DFT results

We ran HSE06 on monoclinic O4 Pd1 S1 in C2/c and found that its ε$_{inf}$ is 3.17, its refractive index is 1.78, its birefringence δ is 0.166, its below-gap reflectance is 0.079 and its electronic polarisability is 8.54 Å³ per formula unit.
We ran r2SCAN+U and HSE06 on Sc4V2O9 in P-3c1 and found that its static dielectric constant ε$_{0}$ is 25.1.
When BaB2Se4 in Cc is calculated with r2SCAN+rVV10, the max. phonon frequency is 792 1/cm, the maximum longitudinal phonon frequency at the Gamma point is 792 1/cm, the first moment of the normalized phonon density of states is 266 1/cm, the first-moment Debye temperature is 510 K, the largest phonon DOS gap is 165 1/cm and the vibrational energy at 0 K is 49.5 meV atom⁻¹.
We ran r2SCAN+rVV10 on Cs6InAs3 in P21/m (at 300 K) and found that its upper cut-off frequency enclosing 50% of the integrated spectral thermal conductivity κ(ω) for 100 nm grains is 21 1/cm and its upper cut-off frequency enclosing 90% of the integrated spectral thermal conductivity κ(ω) for 100 nm grains is 86 1/cm.
We ran r2SCAN on trigonal Ba1 Nb1 S6 Ta1 in P3 and found that its powder d$_{eff}$ is 30.7 pm/V, its largest second-harmonic generation d coefficient for all-parallel polarisations is 44.1 pm/V and its Miller's ratio is 0.077 pm/V.
When tetragonal Au2 Ga2 Sr1 in P4/nmm is calculated with PBEsol + SOC, the ħω_p is 4.8 eV, the root-mean-square Fermi velocity is 0.65 ×10⁶ m/s, the D(E$_{F}$) including both spins is 0.43 per eV per atom, the dimensionless electron–phonon coupling (EPC) strength λ is 0.68, the transport EPC parameter is 0.68 and the median phonon energy weighted by α_tr²F(ω)/ω is 5.6 meV.
We ran r2SCAN + SOC on p-type conduction in orthorhombic Cu1 In1 S1 Se2 Zr1 in Cmcm (remark: The undoped crystal's own electrons and holes change the coefficient by 10 μV/K or more up to 10¹⁸ per cm³ at 600 K and up to 10¹⁹ at 900 K, and the second set's often at heavier doping and lower temperature too. Those values hang on the gap, and on giving electrons and holes the same relaxation time. r2SCAN usually makes a gap too narrow. HSE06 gives these bands a gap of 0.79 eV) and found that its peak τ-scaled power factor σS²/τ at room temperature under the constraint abs(S) ≥ 100 μV K⁻¹ is 5.6 ×10¹⁰ W/(m K² s).
When tetragonal Ag2 Mg1 Si1 Te4 in I$\bar{4}$2m is calculated with HSE06 + SOC, the intrinsic electrical conductivity in the a direction divided by the relaxation time at 600 K is 1.8e-05 ×10¹⁸ per Ω m s, the intrinsic electrical conductivity in the a direction divided by the relaxation time at 900 K is 0.0022 ×10¹⁸ per Ω m s, the intrinsic σ/τ along c at 600 K is 1.5e-05 ×10¹⁸ per Ω m s and the intrinsic σ/τ along c at 900 K is 0.0015 ×10¹⁸ per Ω m s.